[DFT (PBEsol)] α-cristobalite SiO2(101) surface with 4.9 single silanol groups per nm², band of the antisymmetric C-H stretch of CH3 bonded to N (the lower in wavenumber of 2 such; 6 modes per cell) at the reacting site after the step O-Mo(NMe2)3* → O-MoH(NMe2)2* + MeN=CH2 (earlier: Mo(NMe2)4 binds at O-H and loses NMe2 as HNMe2), cell area 1.6 nm² (remark: such values missed their lab check in r2SCAN+rVV10; the product may have lower forms): intensity-weighted centroid of the harmonic frequencies = 2978 cm⁻¹